Computed values

[scalar-relativistic PBE0] an isolated pair of neutral Ca and Hg atoms, lowest electronic state found, spin-unrestricted (remark: unlike r2SCAN's): difference between the numbers of majority- and minority-spin electrons at 2.4 Å = 0.00
[scalar-relativistic LDA] free pair of neutral nitrogen and palladium atoms, lowest electronic state found, spin-unrestricted (remark: unlike r2SCAN's): difference between the numbers of majority- and minority-spin electrons at 1.1 Å = 1, difference between the numbers of majority- and minority-spin electrons at 1.2 Å = 1